Calculations on the (100) surface of HfO2 [Pca21] (7.9 Å film) with HSE06@PBE yield a valence band maximum below the vacuum level of 8.33 eV. With HSE06, we obtain for TlGaPAs (11-20) [R3m, #160] (film 4.1 angstroms in thickness) a valence band maximum below the vacuum level of 5.55 eV. Calculations on rock-salt zinc(II) oxide (0 0 1) [Fm-3m, #225] (film 8.5 angstroms in thickness) with HSEsol yield a valence band maximum below the vacuum level of 6.25 eV. In experiments on ZnO (P63mc), the ionisation energy is 8 eV (approximate). With PBEsol, we obtain for In2Ga3P2As3 (0 1 0) [Imm2, #44] (film 4.1 angstroms in thickness) a valence band maximum below the vacuum level of 4.98 eV.